Calculated properties

ScGaAlN3 (space group P3m1) (-0.5% uniaxial strain along [1-100]) was studied in PET-OMat-S (machine-learned potential), where its strain energy equals 0.233 meV/atom and its σ<sub>uniaxial</sub> (tensile > 0) equals -1.626 GPa.
Within r2SCAN-L, wurtzite BeO (space group P6<sub>3</sub>mc, No. 186) (+1.8% shear strain between [0001] and [1-100]) is found to have a strain energy of 0.996 meV/atom and a shearing stress of 2.550 GPa.